Computed values

Q: What does vdW-DF-cx give for ScTe5 (Cmcm)?
A: The theoretical density is 5.87 g cm⁻³, the E$_{hull}$ (compound itself excluded from the hull) is 48 meV atom⁻¹ and the electronic density of states at the Fermi level N(E$_{F}$) is 0.28 per eV per atom.

Task: estimate the DFT (r2SCAN) result for the (116) surface of HoFe2Si2 (I4/mmm).
Answer: vacuum work function 4.06 eV

Task: estimate the DFT (r2SCAN) result for SnGe3 (P-4m2).
Answer: B$_{0}$ 61 GPa

Task: estimate the r²SCAN+rVV10 with independent particles and HSE06's gap, at 589 nm result for AlGaN$_{2}$ (P3m1, trigonal).
Answer: birefringence Δn at 589 nm for a photon energy below the direct gap 0.038 and refractive index at 589 nm (for photon energies below the direct gap) 2.15

Task: estimate the r²SCAN's bands fitted to HSE06's (with spin-orbit coupling) result for Ba3In2Te2S4 (Imm2) (temperature: 900, bands: hse06, carriers: holes, doping: 19).
Answer: input bandgap (HSE06+SOC) 2.20 eV

Task: estimate the hybrid DFT (HSE06) result for Zn3BeTe4 (I-42m).
Answer: calculated smallest direct band-gap energy E$_{g}$,dir 2.82 eV

Task: estimate the DFT (r2SCAN) result for MoO$_{12}$Sc$_{6}$ (R$\bar{3}$, rhombohedral).
Answer: lattice thermal conductivity along the a axis at room temperature from the Boltzmann transport equation with r2SCAN 4.32 W/(m K), lattice thermal conductivity along the b axis at room temperature (BTE, r2SCAN) 4.32 W/(m K), lattice thermal conductivity along the c axis at room temperature (BTE, r2SCAN) 5.77 W/(m K), thermal-conductivity-weighted median phonon mean free path at room temperature from r2SCAN BTE calculations 30.0 nm, directionally averaged lattice thermal conductivity κ$_{l}$ at room temperature for a monoisotopic composition (Peierls–Boltzmann equation, r2SCAN) 4.81 W/(m K) and relative weight of four-phonon processes in the scattering of heat-conducting phonons at room temperature (r2SCAN Boltzmann transport) 13.5 %

Q: What does r²SCAN+rVV10 give for a (11$\bar{2}$2) slab of Hg$_{5}$STe$_{4}$ (P3m1, trigonal)?
A: The surface energy γ is 0.24 J m-2.

Task: estimate the DFT (r2SCAN) result for La2ThSe5 (Pnma).
Answer: shear modulus 32 GPa and modulus of elasticity 83 GPa

Q: What does r²SCAN+rVV10 give for orthorhombic As$_{2}$O$_{5}$?
A: The B$_{0}$ is 98 GPa.
In experiments on it, the bulk modulus is 78.1 GPa.

Task: estimate the DFT (PBEsol) result for the (111) surface of NiZnSb (F-43m) (no spin).
Answer: surface energy γ 1.02 J m-2

Task: estimate the DFT (r2SCAN) result for a (11$\bar{2}$) slab of Cu$_{5}$Sn (C2/m, monoclinic).
Answer: surface energy γ 1.08 J m-2

Q: What does G0W0@r²SCAN give for LiScO2 (I41/amd)?
A: The calculated smallest direct gap from G0W0 with spin-orbit coupling is 6.78 eV and the calculated G0W0+SOC direct–fundamental gap difference is 0.00 eV.

Task: estimate the r²SCAN, from the optical spectrum result for IrLa$_{5}$Se$_{4}$ (I4/mmm, tetragonal).
Answer: Drude plasma frequency 3.13 eV

Task: estimate the DFT (r2SCAN) result for the (11-24) surface of CrAs (P63/mmc).
Answer: vacuum work function 4.59 eV

Q: What does DFT (r2SCAN) give for a (10$\bar{2}$) slab of F$_{4}$HgMg (P2$_{1}$/c, monoclinic)?
A: The surface energy γ is 0.63 J m-2.